Computed values

PtNiAl2 in Pmn21, (100) surface, 8.3 Å film
functional: DFT (PBE)
mean distance to the nearest neighbour: 2.493 Å
distance between the film's outermost nuclei: 6.200 Å
shortest distance between two atoms: 2.458 Å

2H β-gallium monoselenide, ultrathin sheet, 3-layer-thick film
functional: r2SCAN+D3(BJ)
mean distance to the nearest neighbour: 2.444 Å
height between the outermost atoms: 20.94 Å
mean spacing of the layers: 8.092 Å

Fe2CoNi in Pmmm, (110) surface, 8.2 Å film
functional: DFT (PBE)
mean distance to the nearest neighbour: 2.462 Å
distance between the film's outermost nuclei: 6.152 Å
shortest distance between two atoms: 2.445 Å

WC-type niobium(III) nitride(11-20) surface, 5.9 Å slab
functional: DFT (PBEsol)
mean distance to the nearest neighbour: 2.102 Å
distance between the film's outermost nuclei: 4.200 Å
shortest distance between two atoms: 2.042 Å

silicon(IV) oxide, film, in (001) orientation,, about 9 Å thick, with sulfur in place of the outermost oxygen
functional: DFT (PBEsol)
mean distance to the nearest neighbour: 1.662 Å
distance from a replaced site to the nearest atom of the rest of the film: 1.937 Å

diplatinum silicide(010) surface in #62, 5.5 Å slab
functional: DFT (PBEsol)
mean distance to the nearest neighbour: 2.370 Å
distance between the film's outermost nuclei: 3.738 Å
shortest distance between two atoms: 2.340 Å

AgTaS3 in Pnma, (001) surface, 18.4 Å film
functional: DFT (PBEsol)
mean distance to the nearest neighbour: 2.364 Å
distance between the film's outermost nuclei: 16.40 Å
shortest distance between two atoms: 2.240 Å

NbW(010) surface in #67, 4.6 Å slab
functional: DFT (PBE)
mean distance to the nearest neighbour: 2.675 Å
distance between the film's outermost nuclei: 2.282 Å
shortest distance between two atoms: 2.555 Å

PtPdSi2(010) surface in #11, 5.3 Å slab
functional: DFT (PBE)
mean distance to the nearest neighbour: 2.405 Å
distance between the film's outermost nuclei: 3.393 Å
shortest distance between two atoms: 2.384 Å

Hf3CN2 in I4/mmm, (001) surface, 20.7 Å film
functional: DFT (PBE)
mean distance to the nearest neighbour: 2.251 Å
distance between the film's outermost nuclei: 18.43 Å
shortest distance between two atoms: 2.157 Å

Li, (0001) film, about 10 Å thick, with Sc for the outermost Li
functional: DFT (PBEsol)
mean distance to the nearest neighbour: 3.053 Å
height between the outermost atoms: 7.779 Å
distance from a replaced site to the nearest atom of the rest of the film: 3.118 Å

ordered SnS0.75Se0.25 in #6, ultrathin sheet, 2-layer-thick film
functional: rev-vdW-DF2
mean distance to the nearest neighbour: 2.661 Å
height between the outermost atoms: 19.89 Å
mean spacing of the layers: 11.38 Å

ferroelectric orthorhombic hafnium(IV) oxide(100) surface, 7.8 Å slab
functional: DFT (PBEsol)
mean distance to the nearest neighbour: 1.987 Å
distance between the film's outermost nuclei: 7.281 Å
shortest distance between two atoms: 1.956 Å

BaSn in Cmcm, (100) surface, 8.1 Å film
functional: DFT (PBE)
mean distance to the nearest neighbour: 3.290 Å
distance between the film's outermost nuclei: 5.213 Å
shortest distance between two atoms: 2.934 Å

BiTaTe4(100) surface in #31, 5.8 Å slab
functional: DFT (PBEsol)
mean distance to the nearest neighbour: 2.737 Å
distance between the film's outermost nuclei: 4.822 Å
shortest distance between two atoms: 2.606 Å

ordered Mg0.4Cd0.6Te(11-20) surface in #160, 9.2 Å slab
functional: DFT (PBEsol)
mean distance to the nearest neighbour: 2.757 Å
distance between the film's outermost nuclei: 7.402 Å
shortest distance between two atoms: 2.741 Å

Au3Cu(110) surface in #123, 6.1 Å slab
functional: DFT (PBEsol)
mean distance to the nearest neighbour: 2.689 Å
distance between the film's outermost nuclei: 4.021 Å
shortest distance between two atoms: 2.608 Å

PtNiSi2(010) surface in #26, 11.6 Å slab
functional: DFT (PBEsol)
mean distance to the nearest neighbour: 2.312 Å
distance between the film's outermost nuclei: 10.26 Å
shortest distance between two atoms: 2.260 Å

Pb5S3Te2 in R-3m, (11-20) surface, 4.3 Å film
functional: DFT (PBEsol)
mean distance to the nearest neighbour: 2.789 Å
distance between the film's outermost nuclei: 2.510 Å
shortest distance between two atoms: 2.686 Å

Hf2Ti2C3N(11-20) surface in #166, 4.7 Å slab
functional: DFT (PBEsol)
mean distance to the nearest neighbour: 2.138 Å
distance between the film's outermost nuclei: 3.239 Å
shortest distance between two atoms: 2.025 Å

ordered TiGe0.5Si1.5(100) surface in #5, 6.3 Å slab
functional: DFT (PBEsol)
mean distance to the nearest neighbour: 2.537 Å
distance between the film's outermost nuclei: 4.426 Å
shortest distance between two atoms: 2.502 Å

In2AlAsSb2(11-20) surface in #156, 4.4 Å slab
functional: DFT (PBEsol)
mean distance to the nearest neighbour: 2.609 Å
distance between the film's outermost nuclei: 3.145 Å
shortest distance between two atoms: 2.408 Å

YNi2Ge2(100) surface in #139, 4.1 Å slab
functional: DFT (PBE)
mean distance to the nearest neighbour: 2.398 Å
distance between the film's outermost nuclei: 2.743 Å
shortest distance between two atoms: 2.329 Å

ZrTiVN3 in P3m1, (11-20) surface, 4.6 Å film
functional: DFT (PBEsol)
mean distance to the nearest neighbour: 2.024 Å
distance between the film's outermost nuclei: 3.073 Å
shortest distance between two atoms: 1.952 Å